formula & symmetry & functional & result & measured \\
\hline
Sc2 Sn1 Te4 & #12 & DFT-HSE06 & calculated direct gap Eg^dir 1.06 eV; calculated energy gap including spin-orbit interaction 0.33 eV & - \\
Bi1 O4 Zr1 & #2 & DFT-HSE06 & calculated direct gap Eg^dir 2.51 eV; calculated energy gap including spin-orbit interaction 2.51 eV; D_calc 7.64 g/cc; formation energy with respect to competing phases 57 meV atom⁻¹ & - \\
Al2Si2O5(OH)4 & Cc & DFT-HSE06 & calculated direct gap Eg^dir 7.24 eV & - \\
barite-type potassium perchlorate & - & DFT-HSE06 & calculated direct gap Eg^dir 8.18 eV & band gap 6.0 eV (approximate value) \\